rev-vdW-DF2 predicts that the Al(CH3)3 + ScI3 → Al(CH3)3I + ScI2 reaction with all species adsorbed on Al/Sc-terminated Al3Sc(111) (remark: the saddle is only one stage's, and another may be higher; DFT didn't follow the whole path) has a transition-state Sc–I bond length for the bond being broken of 3.80 Å, an Al–I distance in the transition state, forming bond of 2.90 Å, a magnitude of the imaginary frequency at the transition state in the rigid-slab approximation of 36 cm-1, a net charge on the adsorbate at the saddle point (Bader partitioning) of -0.52 e and a zero-point energy contribution to the forward activation barrier of 0.02 eV.